First-principles data

Ag$_{4}$PtMg$_{5}$ [P4/mmm, no. 123] | r²SCAN | shear modulus G 29.8 GPa | Young's modulus E 79.4 GPa | Poisson's ratio 0.33 | density 7.09 g cm⁻³ | bulk modulus (K) 77.9 GPa | universal anisotropy 4.3